DFT results

3C-SiC, nearest-neighbor V$_{C}$–O$_{C}$ pair, 3C polytype, charge +1, spin 1/2, about Cs symmetry, nucleus: C with 4 Si at 1.86 to 1.91 Å, 1.88 Å from the atom with the most spin, mean of 2 alike
functional: r²SCAN on HSE06 geometries
remark: in a test radical the isotropic part was over 25% off the all-electron value
¹³C Fermi contact term a: 13.5 MHz
axial component b of the carbon-13 hyperfine tensor (A∥ = a + 2b): 2.19 MHz

cubic diamond (C), nearest-neighbor C$_{i}$–C$_{i}$ pair, charge +1, spin 1/2, about C2h symmetry, nucleus: C with 4 C at 1.41 to 1.60 Å, 1.98 Å from the atom with the most spin, mean of 2 alike
functional: PBEsol on HSE06 geometries
remark: not a gapped ground state in this method
¹³C Fermi contact term a: 21.7 MHz
axial component b of the carbon-13 hyperfine tensor (A∥ = a + 2b): 2.00 MHz
local spin population from Voronoi analysis: 0.017 electrons